Computed values

With ωB97M-V//ωB97X-D3(BJ), we obtain for the reaction of Ga(C2H5)(OH)2 with H2O to form Ga(OH)3 and C2H6 in the gas phase (remark: this method missed its lab check on activation energies) a H(TS) − H(separated reactants) at 298 K on the singlet (S = 0) surface of 69.5 kJ mol⁻¹.
With LAK on r2SCAN geometries, we obtain for a Zn atom (bonded to 4 O; 3.05 Å from the defect) at an O vacancy holding one H (charge -1; as H on metal; the missing O was bonded to 1 In and 3 Zn; nearest metals Zn at 1.8 Å, Zn at 2.0 Å, Zn at 2.2 Å, In at 2.7 Å and Zn at 3.0 Å) in indium zinc oxide (amorphous, 1 In per 5 Zn) (remark: such values missed their lab check; a learned potential made the glass; it may ionize in a larger cell; metals trap two of the electrons, and in HSE06 such forms are almost never as stable as charge +1; includes a lasting rearrangement of the glass) a ⁶⁷Zn NQCC (C_Q) of 28.9 MHz.
With HISS, we obtain for a Sn–H defect pair (Sn_Hf–H_i) in monoclinic hafnium oxide [P21/c, No. 14] (overall spin moment 0 μB when the defect charge is -1, 1 μB when it is -2, metastable arrangement when it is -2) (remark: one charge is never the lowest (negative U); the pair isn't bound at some charges; this method missed its lab check) a (−1/−2) double acceptor level above the valence band of 6.00 eV and a (−1/−2) double acceptor level below the conduction band of 0.58 eV.
Calculations on Y on Zr's site next to interstitial H in HfZrO4 [Pc] (polar orthorhombic phase, Hf and Zr in alternate (001) planes, charge +1, spin 1/2, about C1 symmetry, nucleus: Y with 8 O at 2.14 to 3.02 Å and 1 H at 2.74 Å, part of the defect, 2.4 Å from the atom with the most spin) with HSE06 (remark: a lower, rearranged state exists; the isotropic part lacks core polarization) yield a ⁸⁹Y principal hyperfine coupling constant (smallest in magnitude) of -0.06 MHz, a ⁸⁹Y hyperfine A-tensor eigenvalue of second-largest magnitude of 1.59 MHz and an yttrium-89 principal hyperfine coupling of greatest magnitude of 1.65 MHz.
With PBEsol + defect scattering theory, we obtain for interstitial N next to a vacancy of Rh in Rh2Si [Pnma] (vacancy on the 4c Rh site whose nearest neighbor is Si at 2.47 Å) (remark: not checked against measurements) a direction-averaged residual resistivity per atomic percent in the dilute limit of 51.2 μΩ cm per at.%.
With r2SCAN, we obtain for Pt on Si's site next to interstitial C in diamond cubic Si [Fd-3m] (net spin 1 μB at charge +1 and 0 μB at charge 0, in a metastable form at charge +1) (remark: the same atoms are lower as another defect; the spin is unsure; such values missed their lab check) an emission bandwidth at 0 K for electron capture by a center of charge +1 of 0.08 eV.
With DD-PBE0 on HSE06 geometries, we obtain for a Ca–Mg defect pair (CaAl–MgAl) in wurtzite aluminum nitride (charge +1, spin 3/2, about Cs symmetry, nucleus: Al with 4 N at 1.86 to 1.89 Å, 1.86 Å from the atom with the most spin, mean of 2 alike) (remark: a state with opposed spins is lower; the ground state is unsure; the isotropic part lacks core polarization) an isotropic ²⁷Al HFCC of -8.88 MHz and a b(²⁷Al) = (A_∥ − A_iso)/2 of 0.28 MHz.
Calculations on the band of the symmetric Ru-C stretch of CH bonded to two C and Ru (mixed with the skeletal bend at Ru bonded to seven C and O; one mode per cell) at the reacting site after the step O-H* + RuCpEt(CO)2 → O-Ru(C5H5)(CO)2* + C2H6 on α-cristobalite SiO2(101) with 4.9 single silanols per nm² (1.6 nm² cell) with r2SCAN+rVV10 (remark: the product may have lower forms) yield a mean length of the bonds involved in the stretch of 2.289 angstrom and an interatomic force constant along the bond axis, from the Cartesian Hessian of 3.6 eV/Å².
Calculations on the reaction HfCl* + F* + SiCl4(g) → HfCl2* + SiFCl3(g) at a top Hf atom (originally bonded to 6 F) on HfF4(-111) (periodic surface cell, 1.78 nm² in area) with RPBE//r2SCAN+rVV10 (remark: not checked against measurements) yield a reaction energy of the ligand's uptake of -0.13 eV.
Calculations on CH3OH(a) → CH3(a) + OH(a) on Ir(111) precovered with 3.9 × 10¹⁴ CO/cm² (slab area 1.03 × 10⁻¹⁴ cm² per cell) with r2SCAN+rVV10//rev-vdW-DF2 (remark: the same calculation in rev-vdW-DF2 missed its lab check on clean surfaces' barriers) yield an energy barrier for the surface reaction from the adsorbed initial state of 2.10 eV, a reverse activation barrier from the separately adsorbed products of 2.09 eV, an apparent activation energy relative to the gas-phase reactant of 1.29 eV and a change in transition-state energy from the clean surface, with both energies relative to the gas of -0.12 eV.
Calculations on the product complex of the gas-phase protolysis Ti(N(CH3)2)2Cl2 + HCOOH → Ti(N(CH3)2)(HCOO)Cl2 + HN(CH3)2 (spin-zero state) with PW6B95-D3(BJ)//ωB97X-D3(BJ) (remark: not checked against measurements) yield a 298 K enthalpy referenced to the isolated reactants of -121.8 kJ mol⁻¹.
With HSE06, we obtain for Nb at the Mg position (NbMg) in ordered Mg0.125Zn0.875Se [F-43m, No. 216] (ordered alloy) a lowest stable charge state q of 0.00 e.
Calculations on a B–Si defect pair (BC–SiC) in 4H-silicon carbide (4H polytype, charge 0, spin 1/2, on the quasi-cubic site of C and the quasi-cubic site of C, about C1 symmetry, nucleus: Si with 4 C at 1.88 to 1.89 Å, 4.78 Å from the atom with the most spin) with r2SCAN on HSE06 geometries (remark: the isotropic part lacks core polarization) yield an isotropic hyperfine constant a(²⁹Si) of -10.8 MHz and a b(²⁹Si) (A∥ = a + 2b) of -1.96 MHz.
With harmonic transition-state theory on rev-vdW-DF2, we obtain for the reaction Ti(N(CH3)2)2Cl2* → Ti(CH3NCH2)(N(CH3)2)Cl2* + H* on Al-terminated Al3Ti(110) precovered with 7.1 CH3 per nm² (slab area 1.4 × 10⁻¹⁴ cm² per cell) (remark: this method missed its lab check on clean surfaces' barriers; an adsorbed state may be short-lived; the layer has a lower arrangement that the search missed; the program warned about an electronic state; the search may have missed a lower arrangement of the layer; the layer is metastable; may be too fast, as any rise to the separated fragments isn't counted) a log10 of the rate constant of the forward reaction in s⁻¹ at 200 °C of -6.4, a log10 of the rate constant of the forward reaction in s⁻¹ at 300 °C of -3.2 and a log10 of the rate constant of the forward reaction in s⁻¹ at 400 °C of -0.9.
With ωB97M-V//ωB97X-D3(BJ), we obtain for gaseous FeCpMe(CO)2⁺ (cation of: dicarbonyl(cyclopentadienyl)(methyl)iron) a ground-state multiplicity of 2.
With HSE06 ΔSCF on r2SCAN geometries, we obtain for an O atom (of a hydroxyl; neighbours Ga at 1.89 Å (which has 4 O), Zn at 2.14 Å (5 O), In at 2.27 Å (5 O); H at 1.005 and 2.28 Å; 1.0 Å from the defect) at two interstitial H from a split H2 (charge 0; as one H on metal and a hydroxyl; the metals nearest to either H are Zn at 1.7 Å, Zn at 1.8 Å, Ga at 2.3 Å, Zn at 2.5 Å and In at 2.7 Å) in amorphous oxide with a metal composition of In:Ga:Zn = 1:3:6 (remark: a learned potential made the glass) a ΔE_B(O 1s) with respect to the pristine-film O average of 1.83 eV.
Calculations on an additional S atom in a-Ti42Si8N50 (in one cell, at the highest saddle of the easiest endless path, with nearby atoms N 2.07, Si 2.14, Ti 2.29, Ti 2.55 Å away, without zero-point energy) with r2SCAN (remark: not checked against measurements; a cell of the glass isn't fully settled; the settled glass's own saddles weren't calculated, which makes the barrier unsure; a most stable site has a host atom moved to another place, and a lower one may have been missed; for H in metallic glasses such barriers are mostly above the measured ones; a learned potential made the glass) yield a diffusion activation energy of 3.20 eV.
Calculations on Mn at the Ti position (MnTi) in tetragonal strontium titanate [I4/mcm, No. 140] (charge 0, spin 3/2, about C1 symmetry, nucleus: O with 1 Ti at 1.91 Å, 1 Mn at 1.96 Å and 3 Sr at 2.68 to 2.77 Å, 1.96 Å from the atom with the most spin) with PBEsol on HSE06 geometries (remark: some of the distortion may be the host's own; its structure isn't quite that of the measured centre) yield a ¹⁷O isotropic hyperfine coupling constant of 0.68 MHz, a ¹⁷O anisotropic hfi parameter (A∥ − a)/2 of 1.49 MHz, an eQV_zz/h at the ¹⁷O nucleus of -2.97 MHz and an atomic spin population (Voronoi partitioning) of 0.022 electrons.
With PBE0-D3(BJ), we obtain for the gas-phase reaction Al(N(CH3)2)2(Me-amd) → Al(CH3NC(CH2)NCH3)(N(CH3)2) + HN(CH3)2 (Me-amd: N,N'-dimethylacetamidinate) (remark: the same calculation in ωB97M-V missed its lab check on main-group barriers; the saddle lies below the separated products) a S(TS) − S(reactants) at 298 K and 1 bar, single step of -43 J/(mol K).
With LAK on r2SCAN geometries, we obtain for a Zn atom (with a share of the trapped electrons; neighbours O at 1.94, 1.99 and 2.17 Å; nearest metal Zn at 2.44 Å; 1.83 Å from the defect) at an O vacancy holding one H (charge -1; as H on metal; the missing O was bonded to 4 Zn; nearest metals Zn at 1.8 Å, Zn at 1.8 Å, Zn at 2.0 Å, Zn at 2.1 Å and Zn at 2.9 Å) in indium zinc oxide (amorphous, 1 In per 2 Zn) (remark: such values missed their lab check; a learned potential made the glass; it may ionize in a larger cell; metals trap two of the electrons, and in HSE06 such forms are almost never as stable as charge +1) a ⁶⁷Zn NQCC (C_Q) of -22.7 MHz and a η_Q of 0.78.
With HSE06 on r2SCAN geometries, we obtain for the metal atom (of those within 4 Å) whose 1s level changes most at an O vacancy (charge +2) in amorphous oxide with a metal composition of In:Ga:Zn = 1:1:4 (remark: such values missed their lab check; a learned potential made the glass; some sites include a lasting rearrangement of the glass) a mean absolute ⁶⁷Zn NQCC (C_Q) across 17 sites where that atom is Zn of 47.0 MHz, a smallest absolute ⁶⁷Zn quadrupole coupling constant C_Q among 17 sites occupied by Zn of 19.3 MHz, a ⁶⁷Zn C_Q magnitude (max of 17 Zn sites) of 56.1 MHz, a site-to-site variation in the absolute ⁶⁷Zn quadrupole coupling constant C_Q (1σ, 17 zinc sites) of 10.6 MHz and a size of the quadrupole coupling C_Q of ⁶⁷Zn, mean over the 13 sites where it's bonded to 3 O of 51.4 MHz.
With r2SCAN with half a core hole, we obtain for an O atom (neighbours Zn at 1.86 Å (which has 4 O), In at 2.04 Å (6 O), In at 2.05 Å (5 O)) in amorphous oxide with a metal composition of In:Ga:Zn = 4:2:3 (pristine structure from quench run 6, 1 eV line broadening, absolute energy scale set by the measured peak of ZnO) (remark: not checked against measurements; a learned potential made the glass) a maximum cross-section σ_max of the 1st of 4 O K-edge absorption peaks of 1.03 Mb, an oxygen K-edge photoabsorption cross section at peak 2 of 4 of 0.92 Mb, a peak absorption cross section σ_peak at the oxygen K edge (3rd peak out of 4) of 0.98 Mb and an oxygen K-edge X-ray absorption cross section at peak 4 of 4 of 0.58 Mb.
Calculations on aqueous OH⁻ attack on the Si-H bond of SiH(SiH3)2-H, a cluster model of silicon, in the presence of N(CH3)4⁺ (associative mechanism, 3 additional explicit waters, preformed etchant complex at 1 mol/L) with ωB97M-V/SMD//B3LYP-D4 (remark: this method missed its lab check; the change with temperature is unreliable; rough, as its top isn't a saddle) yield a log10 of the Eyring rate constant per bond (s⁻¹) at 80 °C and 1 M preassociated etchant of 1.8.
Calculations on interstitial H next to interstitial O in cubic Y2O3 [Ia-3] (charge -1, C1 symmetry, local vibrational mode: the 3rd highest of 5, a bend or wag of H across its bond to O) with r2SCAN yield an ω_harm of 772 cm^-1, a harmonic vibrational frequency with ¹⁸O substituted for ¹⁶O at the defect O atom of 769 cm^-1 and a harmonic wavenumber after ¹⁶O → ¹⁸O isotope substitution at an O site 2.44 Å from the defect O atom of 770 cm^-1.